| crystal | space group | case | theory | substitution energy [eV] |
|---|---|---|---|---|
| tetragonal Cu$_2$CdSnTe$_4$ | I-42m | aluminum incorporated on the cadmium sublattice, 1 out of 4 | MACE-MPA-0 (machine-learned potential) | 0.08 |